DFT results

I6 Rb2 W1 in I4/m, #87 was studied in r2SCAN+U+rVV10, where its volume equals 40.2 A^3/atom. Ag2 La2 Mg1 in P4/mbm, #127 was studied in r²SCAN, where its g(E_F) equals 1.01 per eV per atom. Within r²SCAN, Al7 Au2 Ba3 in R3̄m, #166 is found to have a g(E_F) of 0.46 per eV per atom. Within r²SCAN, hexagonal Ce₃Al is found to have a plasma frequency of 1.86 eV, a root mean square (RMS) electron velocity on the Fermi surface of 1.45 ×10⁵ m/s, a resistivity–mean free path product (ρλ) of 22.7 ×10⁻¹⁶ Ω m², a smallest intraband plasma frequency of 1.20 eV, a plasma frequency along the direction where it is highest of 2.12 eV and a resistivity–mean free path product along the best axis of 18.2 ×10⁻¹⁶ Ω m².